Simulation summary

[PBEsol] In2Pt, thin (111)-oriented layer, approximately 15 Å thick, with Sn on the outermost In sites: average nearest-neighbor distance = 2.749 angstrom, thickness t measured between outermost atomic centres = 12.75 angstrom, substituent–host NN distance in the slab = 2.742 angstrom
[PBEsol] RuNiSi2 (space group P21), (001) surface, 13.7 Å film: average nearest-neighbor distance = 2.359 angstrom, vertical distance between the film's topmost and bottommost nuclei = 12.10 angstrom, minimum interatomic distance = 2.329 angstrom
[PBEsol] monoclinic MoWSi4 (space group C2/m, No. 12), (110) slab, 8.9 Å thick layer: average nearest-neighbor distance = 2.541 angstrom, vertical distance between the film's topmost and bottommost nuclei = 7.638 angstrom, minimum interatomic distance = 2.512 angstrom
[PBE] AuCuIn (space group Cmcm), (001) surface, 6.8 Å film: average nearest-neighbor distance = 2.741 angstrom, vertical distance between the film's topmost and bottommost nuclei = 4.979 angstrom, minimum interatomic distance = 2.652 angstrom
[r2SCAN] orthorhombic Cs2S3 (space group Cmc21, No. 36), (100) slab, 15.1 Å thick layer: average nearest-neighbor distance = 2.626 angstrom, vertical distance between the film's topmost and bottommost nuclei = 14.67 angstrom, minimum interatomic distance = 2.059 angstrom
[PBE] hexagonal AuMg3 (space group P63/mmc, No. 194), (0001) slab, 12.8 Å thick layer: average nearest-neighbor distance = 2.771 angstrom, vertical distance between the film's topmost and bottommost nuclei = 11.28 angstrom, minimum interatomic distance = 2.721 angstrom
[PBE] Ni3Al4 (space group C2/m), (001) surface, 13.7 Å film: average nearest-neighbor distance = 2.403 angstrom, vertical distance between the film's topmost and bottommost nuclei = 12.08 angstrom, minimum interatomic distance = 2.354 angstrom
[r2SCAN] orthorhombic MoW3Ta (space group Fmm2, No. 42), (010) slab, 6.7 Å thick layer: average nearest-neighbor distance = 2.708 angstrom, vertical distance between the film's topmost and bottommost nuclei = 4.697 angstrom, minimum interatomic distance = 2.681 angstrom
[PBE+D3(BJ)] trigonal NbSSe (space group P3m1, No. 156), 2D form, 3L: average nearest-neighbor distance = 2.512 angstrom, thickness t measured between outermost atomic centres = 15.10 angstrom, average interlayer spacing = 5.924 angstrom
[PBE] monoclinic VCr2Te4 (space group C2/m, No. 12), (001) slab, 12.3 Å thick layer: average nearest-neighbor distance = 2.672 angstrom, vertical distance between the film's topmost and bottommost nuclei = 11.47 angstrom, minimum interatomic distance = 2.575 angstrom
[LDA] wurtzite InP, (10-10) slab, 10.7 Å thick layer: average nearest-neighbor distance = 2.481 angstrom, vertical distance between the film's topmost and bottommost nuclei = 8.825 angstrom, minimum interatomic distance = 2.423 angstrom
[PBEsol] monoclinic TaAlO4 (space group P2/c, No. 13), (001) slab, 4.9 Å thick layer: average nearest-neighbor distance = 1.833 angstrom, vertical distance between the film's topmost and bottommost nuclei = 4.047 angstrom, minimum interatomic distance = 1.814 angstrom